1. Pd2Ag5 (space group C2/m, #12), Pb substituting for Ag (PbAg) (site 1 of 3), 1 in every 20 substituted: MS0 (remark: doubtful: it includes the strain energy of another functional's geometry) substitutional energy -0.1 eV
2. PtCu3 (space group Pm-3m, #221), Ca substituting for Cu (CaCu), 1 in every 24 substituted: MACE-MPA-0 (machine-learned potential) substitutional energy -0.2 eV
3. LiZn2GaSe4 (space group I-42m), Ti substituting for Ga, 1 in 4: r²SCAN+D3(BJ) substitutional energy -0.5 eV
4. monoclinic ZrO2 (space group P21/c), Au substituting for Zr, 1 in 8: HSE06 hybrid DFT substitutional energy 13.3 eV